Calculated properties

r2SCAN meta-GGA predicts that an In atom (neighbours O at 2.01, 2.07, 2.12, 2.18 and 2.44 Å; nearest metal Zn at 3.00 Å; 4.78 Å from the defect) at an O vacancy (charge +1; the missing O was bonded to 2 In and 1 Zn; nearest metals In at 1.9 Å, In at 2.2 Å, Zn at 2.5 Å, Ga at 3.4 Å and Ga at 3.6 Å) in a-InGaZnO4 (remark: not checked against measurements; a learned potential made the glass; this method's Ga and In couplings were 30 to 70% too small in two measured radicals; the isotropic part lacks core polarization; this form is never the stable one in HSE06) has a ¹¹⁵In isotropic hyperfine coupling constant of 38.3 MHz, a ¹¹⁵In A-tensor principal value (smallest by absolute value) of 37.7 MHz, a principal ¹¹⁵In hyperfine coupling constant of intermediate magnitude of 38.1 MHz and a ¹¹⁵In A-tensor principal value (largest by absolute value) of 39.2 MHz.